First-principles data

CaNiScO4 [P21] by r²SCAN+U -> volume 10.9 Å³/atom